* In$_2$GaNAs$_2$(100) surface (Imm2), 7.8 Å film: SevenNet-l3i5 (machine-learned potential) specific surface energy 0.3 J/m²
* W$_4$Ag(010) surface (Fmmm), 6.7 Å film: PBE specific surface energy 2.6 J/m²
* MgZn2Te3 (P3m1), (11-20) surface, 8.7 Å film: PBE (remark: doubtful: it includes the strain energy of another functional's geometry) specific surface energy 0.3 J/m²
* WSiC$_2$(11$\bar{2}$0) surface (R3m), 9.3 Å film: PBEsol (remark: doubtful: it includes the strain energy of another functional's geometry) specific surface energy 2.2 J/m²